First-principles data

| Crystal | System | Method | Remark | Result |
|---|---|---|---|---|
| non-crystalline InGaZnO4 formed by cooling at 3 kelvin per picosecond | O atom (bonded to 3 In and 1 Zn; 2.58 Å from the defect) at an O vacancy holding one H (charge +1; as H on metal; the missing O was bonded to 2 Ga and 1 Zn; nearest metals Ga at 1.8 Å, Ga at 2.0 Å, Zn at 2.7 Å, Zn at 2.9 Å and Zn at 3.2 Å) | r2SCAN | not checked against measurements; a learned potential made the glass; without the cell's charged background, about 0.2 eV higher per unit of positive charge; with the core hole its sign may differ | initial-state O 1s binding-energy shift (relative to its element's mean in the defect-free film) -0.46 eV; initial-state O 1s binding-energy shift (relative to the same atom without the defect) -0.62 eV |
| gaseous Sr(C5Me5)2⁺ | doublet, cation of: bis(pentamethylcyclopentadienyl)strontium | ωB97X-D3(BJ) | - | shortest Sr-C distance (center to ligand) 2.661 Å; longest Sr-C distance (center to ligand) 2.929 Å; C5Me5-Sr-C5Me5 angle 143 degrees |
| an isolated pair of neutral K and Ru atoms | lowest electronic state found, relative to the separate atoms | scalar-relativistic MP2 | not checked against measurements | interaction energy (2.4 Å apart) -0.340 eV; interaction energy (2.6 Å apart) -0.731 eV |
| bond-breaking step that turns adsorbed PF2 into adsorbed PF plus fluorine adatom on Al/Ni-terminated NiAl(110) | - | harmonic transition-state theory on r2SCAN+rVV10//rev-vdW-DF2 | the same calculation in rev-vdW-DF2 missed its lab check on barriers | log10 of the forward rate constant in s⁻¹ (200 °C) 11.3; log10 of the forward rate constant in s⁻¹ (300 °C) 11.4; log10 of the forward rate constant in s⁻¹ (400 °C) 11.6; log10 of the backward rate constant in s⁻¹ (300 °C, per site at unit coverages) 4.6 |